At the r2SCAN level, the polar Pca2₁ phase of HfO2 with 12.5 cat.% Ti (fully relaxed (zero stress), one Hf28Ti4O64 SQS realization, single ferroelectric domain, Voigt axes 1 ∥ long lattice vector and 3 ∥ P counted from fluorite) (remark: not checked against measurements) shows a piezoelectric tensor element e31 of -4.00 C/m², a piezoelectric tensor element e32 of -2.46 C/m², a piezoelectric tensor element e15 of -0.63 C/m² and a piezoelectric tensor element e24 of 0.58 C/m².
At the PBEsol level, polar orthorhombic (Pca21) HfO2 with Al on 6.25% of the cation sites, Sc on 6.25% of the cation sites and compensating vacancies on 3.12% of the O sites (stress-free, one quasi-random Hf28Al2Sc2O62 cell, single domain, axis 1 the long one and 3 along the polarization as counted from fluorite) (remark: not checked against measurements) shows a piezoelectric tensor element e31 of 0.32 C/m², a piezoelectric tensor element e32 of -2.62 C/m², a piezoelectric tensor element e15 of -0.24 C/m² and a piezoelectric tensor element e24 of 1.82 C/m².
According to PBEsol, strontium- and germanium-codoped wurtzite GaN, with 16.7% and 16.7% of cation sites occupied, respectively (σ = 0, monodomain, single SQS configuration, Ga32Sr8Ge8N48) (remark: not checked against measurements; linear only in small strains) has a piezoelectric tensor element e31 of -0.49 C/m², a piezoelectric tensor element e15 of -0.30 C/m² and an e31,f of -0.43 C/m².
According to LDA, polar orthorhombic (Pca21) Hf0.5Zr0.5O2 with Sr on 3.12% of the cation sites and compensating vacancies on 1.56% of the O sites ((001) film, -3% biaxial strain, Zr16Hf15SrO63 SQS cell, single domain, axis 1 = long axis, axis 3 ∥ P (fluorite reference)) (remark: not checked against measurements) has a piezoelectric tensor element e31 of -0.29 C/m², a piezoelectric tensor element e32 of -1.98 C/m², a piezoelectric tensor element e15 of 0.09 C/m² and a piezoelectric tensor element e24 of 0.86 C/m².
At the r2SCAN level, polar orthorhombic (Pca21) Hf0.5Zr0.5O2 with La on 6.25% of the cation sites and compensating vacancies on 1.56% of the O sites ((001) film, -2% biaxial strain, Hf15Zr15La2O63 SQS cell, single domain, axis 1 = long axis, axis 3 ∥ P (fluorite reference)) (remark: not checked against measurements) shows a piezoelectric tensor element e31 of -1.21 C/m², a piezoelectric tensor element e32 of -2.04 C/m², a piezoelectric tensor element e15 of -0.08 C/m² and a piezoelectric tensor element e24 of 0.78 C/m².
According to r2SCAN, calcium- and silicon-codoped wurtzite GaN, with 16.7% and 16.7% of cation sites occupied, respectively (σ = 0, monodomain, single SQS configuration, Ga32Ca8Si8N48) (remark: not checked against measurements) has a piezoelectric tensor element e31 of -0.45 C/m², a piezoelectric tensor element e15 of -0.29 C/m² and an e31,f of -0.65 C/m².
At the LDA level, calcium- and hafnium-codoped wurtzite Al0.67Sc0.33N, with 8.33% and 8.33% of cation sites occupied, respectively (σ = 0, monodomain, single SQS configuration, Al24Sc16Hf4Ca4N48) (remark: not checked against measurements) shows a piezoelectric tensor element e31 of -0.99 C/m², a piezoelectric tensor element e15 of -0.15 C/m² and an e31,f of -7.10 C/m².
At the r2SCAN level, polar orthorhombic (Pca21) ZrO2 with Y on 6.25% of the cation sites, Ti on 3.12% of the cation sites and compensating vacancies on 1.56% of the O sites (stress-free, one quasi-random Zr29Y2TiO63 cell, single domain, axis 1 the long one and 3 along the polarization as counted from fluorite) (remark: not checked against measurements) shows a piezoelectric tensor element e31 of -2.41 C/m², a piezoelectric tensor element e32 of -2.09 C/m², a piezoelectric tensor element e15 of -0.28 C/m² and a piezoelectric tensor element e24 of 0.73 C/m².
According to LDA, the polar Pca2₁ phase of Hf0.5Zr0.5O2 with 12.5 cat.% Te (fully relaxed (zero stress), one Hf14Zr14Te4O64 SQS realization, single ferroelectric domain, Voigt axes 1 ∥ long lattice vector and 3 ∥ P counted from fluorite) (remark: not checked against measurements) has a piezoelectric tensor element e31 of -1.33 C/m², a piezoelectric tensor element e32 of -1.19 C/m², a piezoelectric tensor element e15 of -0.31 C/m² and a piezoelectric tensor element e24 of 0.62 C/m².
At the LDA level, the polar Pca2₁ phase of ZrO2 with 6.25 cat.% Ti ((001) film, -3% biaxial strain, Zr30Ti2O64 SQS cell, single domain, axis 1 = long axis, axis 3 ∥ P (fluorite reference)) (remark: not checked against measurements) shows a piezoelectric tensor element e31 of -0.52 C/m², a piezoelectric tensor element e32 of -2.15 C/m², a piezoelectric tensor element e15 of 0.02 C/m² and a piezoelectric tensor element e24 of 1.03 C/m².
According to HSE06, calcium- and silicon-codoped wurtzite AlN, with 25% and 25% of cation sites occupied, respectively (σ = 0, monodomain, single SQS configuration, Al24Ca12Si12N48) (remark: not checked against measurements) has a piezoelectric tensor element e31 of -0.52 C/m², a piezoelectric tensor element e15 of -0.20 C/m² and an e31,f of -0.91 C/m².
According to PBEsol, Pca21-phase ZrO2 in which Si fills adjacent cation planes normal to a in turn, on 12.5% of the cation sites (at zero stress, Zr28Si4O64 supercell without domain walls, tensor axes: 1 long axis, 3 along P (P = 0 in fluorite)) (remark: not checked against measurements) has a piezoelectric tensor element e31 of -0.49 C/m², a piezoelectric tensor element e32 of -1.56 C/m², a piezoelectric tensor element e15 of -0.03 C/m² and a piezoelectric tensor element e24 of 1.01 C/m².
According to HSE06, polar orthorhombic (Pca21) ZrO2 with Ca on 9.38% of the cation sites and compensating vacancies on 4.69% of the O sites (stress-free, one quasi-random Zr29Ca3O61 cell, single domain, axis 1 the long one and 3 along the polarization as counted from fluorite) (remark: not checked against measurements; the polar phase is strongly distorted) has a piezoelectric tensor element e31 of 4.35 C/m², a piezoelectric tensor element e32 of 0.35 C/m², a piezoelectric tensor element e15 of 0.34 C/m² and a piezoelectric tensor element e24 of 1.10 C/m².
At the HSE06 level, calcium- and silicon-codoped wurtzite AlN, with 16.7% and 16.7% of cation sites occupied, respectively (σ = 0, monodomain, single SQS configuration, Al32Ca8Si8N48) (remark: not checked against measurements) shows a piezoelectric tensor element e31 of -0.63 C/m², a piezoelectric tensor element e15 of -0.36 C/m² and an e31,f of -0.90 C/m².
At the PBEsol level, polar orthorhombic (Pca21) ZrO2 with Ba on 3.12% of the cation sites and compensating vacancies on 1.56% of the O sites ((001) film, -2% biaxial strain, Zr31BaO63 SQS cell, single domain, axis 1 = long axis, axis 3 ∥ P (fluorite reference)) (remark: not checked against measurements) shows a piezoelectric tensor element e31 of -0.79 C/m², a piezoelectric tensor element e32 of -2.01 C/m², a piezoelectric tensor element e15 of -0.06 C/m² and a piezoelectric tensor element e24 of 0.80 C/m².
At the LDA level, polar orthorhombic (Pca21) HfO2 with Mo on 12.5% of the cation sites and compensating vacancies on 6.25% of the cation sites (stress-free, one quasi-random Hf26Mo4O64 cell, single domain, axis 1 the long one and 3 along the polarization as counted from fluorite) (remark: not checked against measurements) shows a piezoelectric tensor element e31 of -2.47 C/m², a piezoelectric tensor element e32 of -2.27 C/m², a piezoelectric tensor element e15 of -0.39 C/m² and a piezoelectric tensor element e24 of 0.65 C/m².
At the PBEsol level, polar orthorhombic (Pca21) HfO2 with Sr on 3.12% of the cation sites and compensating vacancies on 1.56% of the O sites ((111) film, +3% biaxial strain, Hf31SrO63 SQS cell, single domain, axis 1 = long axis, axis 3 ∥ P (fluorite reference)) (remark: not checked against measurements) shows a piezoelectric tensor element e31 of -3.31 C/m², a piezoelectric tensor element e32 of -2.12 C/m², a piezoelectric tensor element e15 of -0.66 C/m² and a piezoelectric tensor element e24 of 0.54 C/m².
According to r2SCAN, magnesium- and tantalum-codoped wurtzite AlN, with 33.3% and 16.7% of cation sites occupied, respectively (σ = 0, monodomain, single SQS configuration, Al24Mg16Ta8N48) (remark: not checked against measurements) has a piezoelectric tensor element e31 of -0.56 C/m², a piezoelectric tensor element e15 of -0.18 C/m² and an e31,f of -2.55 C/m².
According to LDA, polar orthorhombic (Pca21) Hf0.5Zr0.5O2 with Dy on 18.8% of the cation sites and compensating vacancies on 4.69% of the O sites (fully relaxed (zero stress), one Hf13Zr13Dy6O61 SQS realization, single ferroelectric domain, Voigt axes 1 ∥ long lattice vector and 3 ∥ P counted from fluorite) (remark: not checked against measurements; the polar phase is strongly distorted; a more distorted form of the stress-free polar phase is lower) has a piezoelectric tensor element e31 of 2.97 C/m², a piezoelectric tensor element e32 of 0.48 C/m², a piezoelectric tensor element e15 of 0.48 C/m² and a piezoelectric tensor element e24 of 0.77 C/m².
According to r²SCAN+rVV10, Y–Ce co-doped polar o-phase Hf0.5Zr0.5O2 (Pca2_1) with Y on 12.5% and Ce on 6.25% of cation sites, compensated by vacancies on 3.12% of O sites (fully relaxed (zero stress), one Hf13Zr13Y4Ce2O62 SQS realization, single ferroelectric domain, Voigt axes 1 ∥ long lattice vector and 3 ∥ P counted from fluorite) (remark: not checked against measurements; the polar phase is strongly distorted; a more distorted form of the stress-free polar phase is lower) has a piezoelectric tensor element e31 of 0.26 C/m², a piezoelectric tensor element e32 of -0.44 C/m², a piezoelectric tensor element e15 of 0.14 C/m² and a piezoelectric tensor element e24 of 0.83 C/m².
At the r²SCAN+rVV10 level, polar orthorhombic (Pca21) HfO2 with Gd on 12.5% of the cation sites and compensating vacancies on 3.12% of the O sites ((111) film, +2% biaxial strain, Hf28Gd4O62 SQS cell, single domain, axis 1 = long axis, axis 3 ∥ P (fluorite reference)) (remark: not checked against measurements) shows a piezoelectric tensor element e31 of -1.25 C/m², a piezoelectric tensor element e32 of -1.60 C/m², a piezoelectric tensor element e15 of -0.12 C/m² and a piezoelectric tensor element e24 of 1.09 C/m².
At the r²SCAN+rVV10 level, Sc-doped wurtzite AlN with Sc on 41.7% of cation sites (single-domain (0001) epitaxial film, 0% biaxial strain, alloy modeled by one Al28Sc20N48 SQS) (remark: not checked against measurements) shows a piezoelectric tensor element e31 of -0.79 C/m², a piezoelectric tensor element e15 of -0.21 C/m² and an e31,f of -3.18 C/m².
At the LDA level, Be-doped wurtzite ZnO with Be on 50% of cation sites (σ = 0, monodomain, single SQS configuration, Zn24Be24O48) (remark: not checked against measurements) shows a piezoelectric tensor element e31 of -0.52 C/m², a piezoelectric tensor element e15 of -0.35 C/m² and an e31,f of -0.86 C/m².
At the PBEsol level, Sc-doped wurtzite AlN with Sc on 41.7% of cation sites (σ = 0, monodomain, single SQS configuration, Al28Sc20N48) shows a piezoelectric tensor element e31 of -0.83 C/m², a piezoelectric tensor element e15 of -0.20 C/m² and an e31,f of -3.90 C/m².
At the LDA level, polar orthorhombic (Pca21) ZrO2 with Yb on 18.8% of the cation sites and compensating vacancies on 4.69% of the O sites (stress-free, one quasi-random Zr26Yb6O61 cell, single domain, axis 1 the long one and 3 along the polarization as counted from fluorite) (remark: not checked against measurements; the polar phase is strongly distorted) shows a piezoelectric tensor element e31 of 0.97 C/m², a piezoelectric tensor element e32 of -0.46 C/m², a piezoelectric tensor element e15 of 0.31 C/m² and a piezoelectric tensor element e24 of 0.57 C/m².
According to PBEsol, polar orthorhombic (Pca21) Hf0.25Zr0.75O2 with Gd on 12.5% of the cation sites and compensating vacancies on 3.12% of the O sites (stress-free, one quasi-random Zr21Hf7Gd4O62 cell, single domain, axis 1 the long one and 3 along the polarization as counted from fluorite) (remark: not checked against measurements; the polar phase is strongly distorted; a more distorted form of the stress-free polar phase is lower; linear only in small strains) has a piezoelectric tensor element e31 of -1.03 C/m², a piezoelectric tensor element e32 of -0.94 C/m², a piezoelectric tensor element e15 of 0.02 C/m² and a piezoelectric tensor element e24 of 0.93 C/m².
At the r²SCAN+rVV10 level, B-doped wurtzite GaN with B on 16.7% of cation sites (single-domain (0001) epitaxial film, 0% biaxial strain, alloy modeled by one Ga40B8N48 SQS) (remark: not checked against measurements) shows a piezoelectric tensor element e31 of -0.41 C/m², a piezoelectric tensor element e15 of -0.22 C/m² and an e31,f of -0.40 C/m².
According to LDA, the polar Pca2₁ phase of Hf0.5Zr0.5O2 with 12.5 cat.% Ti (fully relaxed (zero stress), one Hf14Zr14Ti4O64 SQS realization, single ferroelectric domain, Voigt axes 1 ∥ long lattice vector and 3 ∥ P counted from fluorite) (remark: not checked against measurements) has a piezoelectric tensor element e31 of -2.08 C/m², a piezoelectric tensor element e32 of -1.91 C/m², a piezoelectric tensor element e15 of -0.38 C/m² and a piezoelectric tensor element e24 of 0.85 C/m².
At the HSE06 level, zinc- and titanium-codoped wurtzite Al0.67Sc0.33N, with 8.33% and 8.33% of cation sites occupied, respectively (σ = 0, monodomain, single SQS configuration, Al24Sc16Ti4Zn4N48) (remark: not checked against measurements) shows a piezoelectric tensor element e31 of -0.66 C/m², a piezoelectric tensor element e15 of -0.18 C/m² and an e31,f of -3.03 C/m².
At the HSE06 level, magnesium- and vanadium-codoped wurtzite AlN, with 33.3% and 16.7% of cation sites occupied, respectively (σ = 0, monodomain, single SQS configuration, Al24Mg16V8N48) (remark: not checked against measurements) shows a piezoelectric tensor element e31 of -0.45 C/m², a piezoelectric tensor element e15 of -0.13 C/m² and an e31,f of -1.58 C/m².
At the r2SCAN level, polar orthorhombic (Pca21) ZrO2 with La on 6.25% of the cation sites and compensating vacancies on 1.56% of the O sites ((001) film at -2% biaxial strain, one quasi-random Zr30La2O63 cell, single domain, axis 1 the long one and 3 along the polarization as counted from fluorite) (remark: not checked against measurements) shows a piezoelectric tensor element e31 of -1.06 C/m², a piezoelectric tensor element e32 of -2.09 C/m², a piezoelectric tensor element e15 of -0.09 C/m² and a piezoelectric tensor element e24 of 0.83 C/m².
At the r2SCAN level, Gd–Sc co-doped polar o-phase Hf0.5Zr0.5O2 (Pca2_1) with Gd on 6.25% and Sc on 6.25% of cation sites, compensated by vacancies on 3.12% of O sites (fully relaxed (zero stress), one Hf14Zr14Gd2Sc2O62 SQS realization, single ferroelectric domain, Voigt axes 1 ∥ long lattice vector and 3 ∥ P counted from fluorite) (remark: not checked against measurements; the polar phase is strongly distorted) shows a piezoelectric tensor element e31 of 0.38 C/m², a piezoelectric tensor element e32 of -0.53 C/m², a piezoelectric tensor element e15 of 0.24 C/m² and a piezoelectric tensor element e24 of 0.92 C/m².